We ran DFT-r2SCAN on Mg4Mo3WN8 (space group Imm2) and found that its longest distance from N to its first shell of neighbours is 2.153 Å.

We ran r²SCAN+D3(BJ) on C10H6N2O4 (space group P-1) (at a pressure of 3 GPa) and found that its longest distance from N to its first shell of neighbours is 1.230 Å and its change in volume is -13.73 %.

We ran r²SCAN+D3(BJ) on In3B3N4P2 (space group Amm2) (at a pressure of 15 GPa) and found that its longest distance from N to its first shell of neighbours is 1.566 Å and its change in volume is -19.81 %.

We ran r²SCAN+D3(BJ) on C5H5N3O (space group P-1) (at a pressure of 8 GPa) and found that its longest distance from N to its first shell of neighbours is 1.331 Å and its change in volume is -21.19 %.